Cs2CdSnCl6 (space group Fm-3m), Br substituting for Cl, 1 in 18; HSE06; computed maximum gap around the Fermi energy: 2.588 eV; computed energy of the lowest unoccupied state relative to the highest occupied state: 2.588 eV
Ir₃Cu₂ (space group No. 166), iron dopant on an iridium site (Fe_Ir) (next to 6 Cu and 6 Ir), 1-in-21 replacement; BEEF-vdW; near-Fermi-level density of states (DOS, window half-width ≈ 0.4 eV): 0.871 states/eV per atom; DOS spin polarization near E_F: -4.22 %; net magnetic moment of the simulation cell (spin only): 3.99 Bohr magnetons; largest local magnetic moment (spin contribution): 2.684 Bohr magnetons
Co₇Pt₆ (space group No. 166), (101̄1) surface, 8.1 Å thick film; MACE-MPA-0 (machine-learned potential); γ_surf: 1.9 J m-2
Zr4Pt2Pd2AlGa3 (space group Imm2); HSE06; computed electronic band gap: 0.0 eV
TaV₃Te₈ (space group No. 166), 2D sheet, N = 2 layers; TM; net magnetization: 0.4 μB/atom
Zn₄SSe₂Te (space group No. 160), arsenic dopant on a sulfur site (As_S), 1-in-4 replacement; r2SCAN; unit-cell edge length a: 4.031 Å; unit-cell edge length c: 40.01 Å; mean dopant-site bond length (CN = 4): 2.389 Å; relative change in mean atomic volume: 0.574 %
In₃GaSe₃S, neutral sulfur on the indium site (S_In) (next to 1 Ga and 3 Se) in a sheet, 32-atom supercell; HSE06 (remark: doubtful); valence band maximum below the vacuum level: 6.3 eV
B5N4P (space group I-4), (100) surface, 6.0 Å film; PBEsol; computed minimum direct band gap: 1.378 eV
LiLa₂FeO₆ (space group No. 148); vdW-DF2 (remark: not the ground state); largest local magnetic moment (spin contribution): 2.291 Bohr magnetons
LaTi₂Ga₄ (space group No. 139), (100) surface, 6.8 Å thick film; r2SCAN; near-Fermi-level density of states (DOS, window half-width ≈ 0.2 eV): 1.074 states/eV per atom
Li2NbF6 (space group P-31m), (10-10) surface, 12.8 Å film; HSE06; computed electronic band gap: 0.0 eV
BaSrAg₂Zn₂ (space group No. 164); PET-OMAD-S (machine-learned potential); lowest zone-centre optic mode frequency (negative when imaginary): 62.19 cm^-1
MgZnTe2 (space group Pnma), neutral Te vacancy (next to 1 Mg and 3 Zn), 32-atom cell; r2SCAN; computed maximum gap around the Fermi energy: 1.800 eV; computed energy of the lowest unoccupied state relative to the highest occupied state: 1.800 eV
Y₃InIr₄O₁₄ (space group No. 166); r2SCAN; heat of formation: -2.1 eV/atom
Hf₅TaC₂ (space group No. 156); HSE06; near-Fermi-level density of states (DOS, window half-width ≈ 0.4 eV): 0.548 states/eV per atom
Y₂Ni₄GeSb₃ (space group No. 115), bismuth dopant on an antimony site (Bi_Sb) (4-fold site), 1-in-12 replacement; r2SCAN+SOC; near-Fermi-level density of states (DOS, window half-width ≈ 0.4 eV): 0.468 states/eV per atom